crystal; case; method; remark; activation barrier [eV]; reverse activation energy from the adsorbed products [eV]
Cl-terminated Si(100)-(2×1), one Cl per dimer atom; etch step (*Si)2(*SiCl)SiCl → the surface without it + SiCl2(g) (SiCl2 leaving, with its neighbour's Cl), 1.18 nm² surface cell; rev-vdW-DF2//r2SCAN+rVV10; "r2SCAN+rVV10 missed its lab check on barriers; for the first to leave a perfect terrace"; 4.43; 0.13